Task: estimate the r²SCAN+rVV10 result for C6H9ClN2O6S [P21, no. 4].
Answer: hole effective mass along the a axis 1.1 mₑ, hole effective mass m_h* normal to the (001) plane 11 mₑ and effective mass of holes in the b direction 13 mₑ